First-principles data

TASK predicts that an O vacancy near the interface of amorphous Al2O3 on monolayer WSe2 (4.8 Å from interface 1 in a-Al2O3, coordinated by 3 Al) (remark: one site in one model; shallow levels aren't counted; includes a wider rearrangement of the stack; a lower structure may be missing) has an energetically favored charge state with E_F at the top of the valence band of monolayer WSe2 of 2 e and a q_stable (E_F = E_CBM of monolayer WSe2) of 0.00 e.